DFT results

1. rutile titanium(IV) oxide (space group P4$_{2}$/mnm), Mg substitutional on Ti, under the most favourable growth conditions for the dopant, Δμ_Mg = -5.23 eV and Δμ_Ti = -7.76 eV relative to the elemental phases: r2SCAN with HSE06 band edges (remark: not checked against measurements) formation energy in the 0 charge state with the Fermi level at the valence band maximum 3.76 eV, formation energy in the -2 charge state with the Fermi level at the valence band maximum 4.13 eV, defect formation enthalpy with the Fermi energy at midgap 0.75 eV
2. B-ditantalum pentoxide, B interstitial, best-case growth conditions for incorporation, μ_B = -0.82 eV with the elemental standard state as zero: r2SCAN with HSE06 band edges + a polaron self-interaction correction (remark: a lower state may be missing; not checked against measurements) formation energy in the +2 charge state with the Fermi level at the valence band maximum -5.67 eV
3. zinc-blende cadmium monosulfide, Mg substitutional on Cd, under the most favourable growth conditions for the dopant, Δμ_Mg = -1.74 eV and Δμ_Cd = 0 eV relative to the elemental phases: r2SCAN with HSE06 band edges (remark: not checked against measurements) formation energy in the +2 charge state with the Fermi level at the valence band maximum 0.70 eV, formation energy in the 0 charge state with the Fermi level at the valence band maximum 0.08 eV, defect formation enthalpy with the Fermi energy at midgap 0.08 eV
4. HfSiO4 (space group I41/amd), Sn on Si's site, in the growth that favours it most, with chemical potentials relative to the elements of -3.41 eV for Sn and -7.1 eV for Si: r2SCAN with HSE06 band edges (remark: not converged with the cell's size; not checked against measurements) formation energy in the 0 charge state with the Fermi level at the valence band maximum 2.62 eV, formation energy in the -1 charge state with the Fermi level at the valence band maximum 8.08 eV, formation energy in the -2 charge state with the Fermi level at the valence band maximum 13.34 eV, defect formation enthalpy with the Fermi energy at midgap 2.62 eV
5. rutile GeO2 (space group P42/mnm), Mg on Ge's site, in the growth that favours it most, with chemical potentials relative to the elements of -5.21 eV for Mg and -3.25 eV for Ge: r2SCAN with HSE06 band edges (remark: not checked against measurements) formation energy in the -2 charge state with the Fermi level at the valence band maximum 5.96 eV, defect formation enthalpy with the Fermi energy at midgap 2.21 eV
6. InAl7N8 (space group Cm), interstitial Ag, an ordered alloy, with chemical potentials relative to the elements of -0.19 eV for Ag: r2SCAN with HSE06 band edges (remark: a lower state may be missing; not checked against measurements) formation energy in the +1 charge state with the Fermi level at the valence band maximum 3.87 eV, formation energy in the -1 charge state with the Fermi level at the valence band maximum 12.94 eV, defect formation enthalpy with the Fermi energy at midgap 6.13 eV
7. zinc-blende GaAs (space group F-43m), K on Ga's site, in the growth that favours it most, with chemical potentials relative to the elements of -1.08 eV for K and -0.71 eV for Ga: r2SCAN with HSE06 band edges (remark: not converged with the cell's size; not checked against measurements) formation energy in the 0 charge state with the Fermi level at the valence band maximum 3.86 eV, formation energy in the -1 charge state with the Fermi level at the valence band maximum 4.30 eV, formation energy in the -2 charge state with the Fermi level at the valence band maximum 5.08 eV, defect formation enthalpy with the Fermi energy at midgap 3.62 eV
8. zinc-blende aluminium arsenide, Ta interstitial, best-case growth conditions for incorporation, μ_Ta = -0.38 eV with the elemental standard state as zero: r2SCAN with HSE06 band edges (remark: a lower state may be missing; not checked against measurements) formation energy in the +2 charge state with the Fermi level at the valence band maximum 1.83 eV, formation energy in the +1 charge state with the Fermi level at the valence band maximum 2.96 eV, formation energy in the 0 charge state with the Fermi level at the valence band maximum 4.56 eV, formation energy in the -1 charge state with the Fermi level at the valence band maximum 6.65 eV, defect formation enthalpy with the Fermi energy at midgap 3.92 eV
9. monoclinic ZrO2 (space group P21/c), H on O's site, on the 4e site with 3 Zr + 1 O neighbours at a mean 2.21 Å, in the growth that favours it most, with chemical potentials relative to the elements of -0.71 eV for H and -5.38 eV for O: r2SCAN with HSE06 band edges + a polaron self-interaction correction (remark: not checked against measurements) formation energy in the 0 charge state with the Fermi level at the valence band maximum 1.02 eV
10. tetraboron carbide (space group Cm), Fe interstitial, chemical potentials referenced to the elemental phases: hybrid DFT (HSE06) (remark: a lower state may be missing; a hybrid suits this metal reservoir poorly; not checked against measurements) formation energy in the -2 charge state with the Fermi level at the valence band maximum 10.52 eV
11. germanium-I, Re at a substitutional site, under the most favourable growth conditions for the dopant, Δμ_Re = 0 eV and Δμ_Ge = 0 eV relative to the elemental phases: r2SCAN with HSE06 band edges (remark: an unsure finite-size correction; not checked against measurements) formation energy in the -1 charge state with the Fermi level at the valence band maximum 3.05 eV, formation energy in the -2 charge state with the Fermi level at the valence band maximum 4.06 eV, formation energy in the -3 charge state with the Fermi level at the valence band maximum 5.22 eV, defect formation enthalpy with the Fermi energy at midgap 2.67 eV
12. indium monoantimonide-I, As interstitial, best-case growth conditions for incorporation, μ_As = -0.32 eV with the elemental standard state as zero: r2SCAN+rVV10 with HSE06 band edges (remark: an unsure finite-size correction; a lower state may be missing; not checked against measurements) formation energy in the +1 charge state with the Fermi level at the valence band maximum 2.08 eV, formation energy in the -1 charge state with the Fermi level at the valence band maximum 3.34 eV, defect formation enthalpy with the Fermi energy at midgap 2.26 eV
13. ordered Ga$_{0.125}$Al$_{0.875}$N (space group Cm), Cl substitutional on N, ordered alloy, 4b site with 3 Al and 1 Ga nearest neighbors at an average distance of 1.90 Å, chemical potentials set to those of the pure elements: hybrid DFT (HSE06) (remark: not checked against measurements) formation energy in the +1 charge state with the Fermi level at the valence band maximum 2.43 eV
14. cubic Sc2O3 (space group Ia-3), Ga on Sc's site, on the 8a site with 6 O neighbours at a mean 2.12 Å, in the growth that favours it most, with chemical potentials relative to the elements of -3.57 eV for Ga and -8.01 eV for Sc: r2SCAN with HSE06 band edges (remark: a lower state may be missing; not checked against measurements) formation energy in the 0 charge state with the Fermi level at the valence band maximum 0.43 eV, formation energy in the -2 charge state with the Fermi level at the valence band maximum 11.02 eV, defect formation enthalpy with the Fermi energy at midgap 0.43 eV
15. h-boron nitride, P interstitial, best-case growth conditions for incorporation, μ_P = 0 eV with the elemental standard state as zero: r2SCAN+rVV10 with HSE06 band edges (remark: a lower state may be missing; not checked against measurements) formation energy in the +1 charge state with the Fermi level at the valence band maximum 3.61 eV, formation energy in the 0 charge state with the Fermi level at the valence band maximum 5.53 eV, formation energy in the -1 charge state with the Fermi level at the valence band maximum 8.43 eV, formation energy in the -2 charge state with the Fermi level at the valence band maximum 13.38 eV, defect formation enthalpy with the Fermi energy at midgap 5.53 eV
16. ordered Hf$_{0.5}$Zr$_{0.5}$O$_{2}$ (space group P2$_{1}$), P substitutional on Zr, ordered alloy, under the most favorable growth conditions for the defect, Δμ_P = 0 eV and Δμ_Zr = -4.17 eV relative to the elemental phases: r2SCAN with HSE06 band edges (remark: not checked against measurements) formation energy in the +1 charge state with the Fermi level at the valence band maximum -0.17 eV, formation energy in the 0 charge state with the Fermi level at the valence band maximum 3.41 eV, formation energy in the -1 charge state with the Fermi level at the valence band maximum 6.32 eV, defect formation enthalpy with the Fermi energy at midgap 2.68 eV